Simulation summary

## Sn2Cu4Sr (space group #140)
DFT-r2SCAN results
DOS within ~0.4 eV of EF: 0.276 states/eV per atom